Computed values

compound; space group; method; remark; result
Pd5AuAl6; P2/m, No. 10; DFT-LDA; -; density of states within about 0.4 eV of the Fermi energy 0.273 states/eV per atom
FeCo2Pt3Ni2; P4mm, No. 99; SevenNet-0 (machine-learned potential); -; volume 13 Å^3/atom
YHf5N6; C2/m; HSE06 hybrid DFT; doubtful: it includes the strain energy of another functional's geometry; ΔEf -1.8 eV per atom
BiSb3Te6; Imm2, No. 44; SevenNet-l3i5 (machine-learned potential); -; volume 33 Å^3/atom